First-principles data

compound	case	method	remark	BDE at 0 K [eV]
gas-phase dissociation Al(C5Me5)Me2 → Al(C5Me5)Me + CH3	-	B2GP-PLYP-D3(BJ)//ωB97X-D3(BJ)	not checked against measurements	3.22
gas-phase dissociation ZnH(NMe2) → Zn(NMe2) + H	-	ωB97M-V//ωB97X-D3(BJ)	not checked against measurements	3.52
gas-phase dissociation SnF4(thf) → SnF3(thf) + F	thf: tetrahydrofuran	B2GP-PLYP-D3(BJ)//ωB97X-D3(BJ)	not checked against measurements	4.79
the gas-phase dissociation SiH3(OH) → SiH3 + OH	-	PBE0-D3(BJ)//ωB97X-D3(BJ)	not checked against measurements	5.01
MoOCl + Br channel of gas-phase MoOClBr dissociation	-	B2GP-PLYP-D3(BJ)//ωB97X-D3(BJ)	not checked against measurements	3.88
the gas-phase dissociation Nb(OEt) → Nb + OEt	-	CCSD(T)//ωB97X-D3(BJ)	not checked against measurements; a structure keeps a stray imaginary mode	4.32
ScCl₂ + H channel of gas-phase ScHCl₂ dissociation	-	CCSD(T)//ωB97X-D3(BJ)	not checked against measurements	3.27
TiH + Cl channel of gas-phase TiHCl dissociation	-	B2GP-PLYP-D3(BJ)//ωB97X-D3(BJ)	not checked against measurements	4.92
gas-phase dissociation Ga(EtCp)Me2 → GaMe2 + EtCp	-	ωB97M-V//ωB97X-D3(BJ)	not checked against measurements	2.88
gas-phase dissociation Cu(NHMe) → Cu + NHMe	-	CCSD(T)//ωB97X-D3(BJ)	not checked against measurements	2.32
Ni(PF₃)₂ + PF₃ dissociation channel of the isolated Ni(PF₃)₃ molecule	-	PBE0-D3(BJ)//ωB97X-D3(BJ)	not checked against measurements	1.60
gas-phase dissociation ZrCl4(NCMe) → ZrCl4 + MeCN	NCMe: acetonitrile	B2GP-PLYP-D3(BJ)//ωB97X-D3(BJ)	not checked against measurements	0.78